## tetragonal La$_{4}$Si$_{2}$O$_{7}$Se$_{3}$ (I4$_{1}$/amd, no. 141), N dopant on a Se site (N$_{Se}$), site 4b at 0 0.25 0.38
r²SCAN with HSE06 band edges results
remark: further charges may be stable
(0/−1) CTL above the VBM: 0.67 eV
(0/−1) CTL below the CBM: 2.66 eV

## SrCaMgSbAs (Cmc21), Li on Ca's site
r²SCAN+rVV10 with HSE06 band edges results
(0/−1) CTL above the VBM: 0.05 eV
(0/−1) CTL below the CBM: 1.51 eV